{"formula": "NbRuPd", "sg": "Cmcm", "xc": "r2SCAN meta-GGA", "principal component of the electric field gradient at the niobium site [×10²¹ V/m²]": 1.28, "(V_xx − V_yy)/V_zz at the Nb site": 0.39, "Nb quadrupolar coupling magnitude [MHz]": 9.91, "highest-frequency Nb NQR line [MHz]": 1.63, "principal component of the electric field gradient at the ruthenium site [×10²¹ V/m²]": -5.55, "(V_xx − V_yy)/V_zz at the Ru site": 0.53}
{"formula": "HgZnS2", "sg": "Pmc21", "xc": "r2SCAN meta-GGA", "principal component of the electric field gradient at the zinc site [×10²¹ V/m²]": 1.07, "(V_xx − V_yy)/V_zz at the Zn site": 0.44, "Zn quadrupolar coupling magnitude [MHz]": 3.17, "highest-frequency Zn NQR line [MHz]": 0.919}
{"formula": "Sc₄MgIn₃", "sg": "Pmma", "xc": "r2SCAN meta-GGA", "principal component of the electric field gradient at the magnesium site [×10²¹ V/m²]": -1.20, "(V_xx − V_yy)/V_zz at the Mg site": 0.01, "Mg quadrupolar coupling magnitude [MHz]": 5.79, "highest-frequency Mg NQR line [MHz]": 1.74}
{"formula": "EuCdPb", "sg": "P6₃mc", "xc": "r2SCAN meta-GGA", "principal component of the electric field gradient at the lead site [×10²¹ V/m²]": 3.95, "(V_xx − V_yy)/V_zz at the Pb site": 0.00}
{"formula": "KNa₂ThF₈", "sg": "I4̄m2", "xc": "r2SCAN meta-GGA", "principal component of the electric field gradient at the potassium site [×10²¹ V/m²]": -0.81, "(V_xx − V_yy)/V_zz at the K site": 0.00, "K quadrupolar coupling magnitude [MHz]": 1.18, "highest-frequency K NQR line [MHz]": 0.591, "principal component of the electric field gradient at the thorium site [×10²¹ V/m²]": -0.14, "(V_xx − V_yy)/V_zz at the Th site": 0.00}
{"formula": "La2AgGeSe5", "sg": "Cmc21", "xc": "r2SCAN+rVV10", "principal component of the electric field gradient at the silver site [×10²¹ V/m²]": 4.31, "(V_xx − V_yy)/V_zz at the Ag site": 0.74, "principal component of the electric field gradient at the germanium site [×10²¹ V/m²]": -4.25, "(V_xx − V_yy)/V_zz at the Ge site": 0.88, "Ge quadrupolar coupling magnitude [MHz]": 20.2, "highest-frequency Ge NQR line [MHz]": 3.14}
{"formula": "Al2TeS4", "sg": "I4/m", "xc": "r2SCAN meta-GGA", "principal component of the electric field gradient at the sulfur site [×10²¹ V/m²]": -5.53, "(V_xx − V_yy)/V_zz at the S site": 0.87, "S quadrupolar coupling magnitude [MHz]": 9.28, "highest-frequency S NQR line [MHz]": 5.19}
{"formula": "CaPt₂ZnGa", "sg": "I4̄m2", "xc": "r2SCAN meta-GGA", "principal component of the electric field gradient at the calcium site [×10²¹ V/m²]": 3.25, "(V_xx − V_yy)/V_zz at the Ca site": 0.00, "Ca quadrupolar coupling magnitude [MHz]": 3.21, "highest-frequency Ca NQR line [MHz]": 0.688, "principal component of the electric field gradient at the zinc site [×10²¹ V/m²]": 0.40, "(V_xx − V_yy)/V_zz at the Zn site": 0.00}
{"formula": "ScNi₃Ga₂", "sg": "P6/mmm", "xc": "r2SCAN meta-GGA", "principal component of the electric field gradient at the scandium site [×10²¹ V/m²]": 0.67, "(V_xx − V_yy)/V_zz at the Sc site": 0.00, "Sc quadrupolar coupling magnitude [MHz]": 3.56, "highest-frequency Sc NQR line [MHz]": 0.763, "principal component of the electric field gradient at the nickel site [×10²¹ V/m²]": 0.99, "(V_xx − V_yy)/V_zz at the Ni site": 0.92}
{"formula": "SrRh₂InSn", "sg": "P4/nmm", "xc": "r2SCAN meta-GGA", "principal component of the electric field gradient at the strontium site [×10²¹ V/m²]": 1.74, "(V_xx − V_yy)/V_zz at the Sr site": 0.00, "Sr quadrupolar coupling magnitude [MHz]": 12.8, "highest-frequency Sr NQR line [MHz]": 2.14, "principal component of the electric field gradient at the indium site [×10²¹ V/m²]": -0.74, "(V_xx − V_yy)/V_zz at the In site": 0.01}
{"formula": "Y4Sb2PTe", "sg": "P2/m", "xc": "r2SCAN+rVV10", "principal component of the electric field gradient at the phosphorus site [×10²¹ V/m²]": -0.59, "(V_xx − V_yy)/V_zz at the P site": 0.05, "principal component of the electric field gradient at the tellurium site [×10²¹ V/m²]": -3.83, "(V_xx − V_yy)/V_zz at the Te site": 0.27}
{"formula": "Sr₃AlHO₄", "sg": "I4/mcm", "xc": "r2SCAN meta-GGA", "principal component of the electric field gradient at the aluminum site [×10²¹ V/m²]": -1.57, "(V_xx − V_yy)/V_zz at the Al site": 0.00, "Al quadrupolar coupling magnitude [MHz]": 5.58, "highest-frequency Al NQR line [MHz]": 1.67, "principal component of the electric field gradient at the oxygen site [×10²¹ V/m²]": -2.30, "(V_xx − V_yy)/V_zz at the O site": 0.31}
{"formula": "Sc3MgCu4", "sg": "R-3m", "xc": "r2SCAN meta-GGA", "principal component of the electric field gradient at the magnesium site [×10²¹ V/m²]": 0.36, "(V_xx − V_yy)/V_zz at the Mg site": 0.00, "Mg quadrupolar coupling magnitude [MHz]": 1.73, "highest-frequency Mg NQR line [MHz]": 0.520}
{"formula": "Ca₂Ce₃PuN₆", "sg": "C2/m", "xc": "r2SCAN meta-GGA", "principal component of the electric field gradient at the calcium site [×10²¹ V/m²]": -0.26, "(V_xx − V_yy)/V_zz at the Ca site": 0.04, "Ca quadrupolar coupling magnitude [MHz]": 0.252, "highest-frequency Ca NQR line [MHz]": 0.054}
{"formula": "MgInBi", "sg": "Pnma", "xc": "r2SCAN+rVV10", "principal component of the electric field gradient at the magnesium site [×10²¹ V/m²]": 0.33, "(V_xx − V_yy)/V_zz at the Mg site": 0.15, "Mg quadrupolar coupling magnitude [MHz]": 1.60, "highest-frequency Mg NQR line [MHz]": 0.477, "principal component of the electric field gradient at the indium site [×10²¹ V/m²]": -6.50, "(V_xx − V_yy)/V_zz at the In site": 0.17}
{"formula": "HfZr₂AgN", "sg": "P4/mmm", "xc": "r2SCAN meta-GGA", "principal component of the electric field gradient at the hafnium site [×10²¹ V/m²]": -36.9, "(V_xx − V_yy)/V_zz at the Hf site": 0.00, "Hf quadrupolar coupling magnitude [MHz]": 3007, "highest-frequency Hf NQR line [MHz]": 644, "principal component of the electric field gradient at the zirconium site [×10²¹ V/m²]": -13.6, "(V_xx − V_yy)/V_zz at the Zr site": 0.04}
{"formula": "LaMnRuSi2", "sg": "I-4m2", "xc": "r2SCAN meta-GGA", "principal component of the electric field gradient at the lanthanum site [×10²¹ V/m²]": -7.45, "(V_xx − V_yy)/V_zz at the La site": 0.00, "La quadrupolar coupling magnitude [MHz]": 37.1, "highest-frequency La NQR line [MHz]": 7.96, "principal component of the electric field gradient at the manganese site [×10²¹ V/m²]": 1.59, "(V_xx − V_yy)/V_zz at the Mn site": 0.00}
{"formula": "dimanganese arsenide (Mn₂As)", "sg": "Pnma", "xc": "r2SCAN meta-GGA", "principal component of the electric field gradient at the arsenic site [×10²¹ V/m²]": 5.32, "(V_xx − V_yy)/V_zz at the As site": 0.37, "As quadrupolar coupling magnitude [MHz]": 40.0, "highest-frequency As NQR line [MHz]": 20.5}
{"formula": "CaY₂MgAu₄", "sg": "R3̄m", "xc": "r2SCAN meta-GGA", "principal component of the electric field gradient at the calcium site [×10²¹ V/m²]": -0.52, "(V_xx − V_yy)/V_zz at the Ca site": 0.00, "Ca quadrupolar coupling magnitude [MHz]": 0.510, "highest-frequency Ca NQR line [MHz]": 0.109, "principal component of the electric field gradient at the yttrium site [×10²¹ V/m²]": 1.73, "(V_xx − V_yy)/V_zz at the Y site": 0.00}
{"formula": "Hf₃PdZn₂", "sg": "P4mm", "xc": "r2SCAN meta-GGA", "principal component of the electric field gradient at the palladium site [×10²¹ V/m²]": -2.97, "(V_xx − V_yy)/V_zz at the Pd site": 0.00, "Pd quadrupolar coupling magnitude [MHz]": 47.5, "highest-frequency Pd NQR line [MHz]": 14.2}
{"formula": "Ba₂RuZnN", "sg": "P4/mmm", "xc": "r2SCAN+rVV10", "principal component of the electric field gradient at the barium site [×10²¹ V/m²]": -22.8, "(V_xx − V_yy)/V_zz at the Ba site": 0.01, "Ba quadrupolar coupling magnitude [MHz]": 130, "highest-frequency Ba NQR line [MHz]": 65.2, "principal component of the electric field gradient at the ruthenium site [×10²¹ V/m²]": -22.1, "(V_xx − V_yy)/V_zz at the Ru site": 0.00}
{"formula": "MnTiO3", "sg": "Pnma", "xc": "r2SCAN+U", "principal component of the electric field gradient at the manganese site [×10²¹ V/m²]": -3.40, "(V_xx − V_yy)/V_zz at the Mn site": 0.31, "Mn quadrupolar coupling magnitude [MHz]": 27.1, "highest-frequency Mn NQR line [MHz]": 7.98, "principal component of the electric field gradient at the titanium site [×10²¹ V/m²]": 1.42, "(V_xx − V_yy)/V_zz at the Ti site": 0.05}
{"formula": "MgSn₄", "sg": "I4/mmm", "xc": "r2SCAN meta-GGA", "principal component of the electric field gradient at the magnesium site [×10²¹ V/m²]": 2.03, "(V_xx − V_yy)/V_zz at the Mg site": 0.00, "Mg quadrupolar coupling magnitude [MHz]": 9.77, "highest-frequency Mg NQR line [MHz]": 2.93, "principal component of the electric field gradient at the tin site [×10²¹ V/m²]": -12.0, "(V_xx − V_yy)/V_zz at the Sn site": 0.75}
{"formula": "Ca₃(SeO₃)₂Cl₂", "sg": "C2", "xc": "r2SCAN meta-GGA", "principal component of the electric field gradient at the selenium site [×10²¹ V/m²]": -36.4, "(V_xx − V_yy)/V_zz at the Se site": 0.12, "principal component of the electric field gradient at the chlorine site [×10²¹ V/m²]": 2.60, "(V_xx − V_yy)/V_zz at the Cl site": 0.76, "Cl quadrupolar coupling magnitude [MHz]": 5.15, "highest-frequency Cl NQR line [MHz]": 2.81}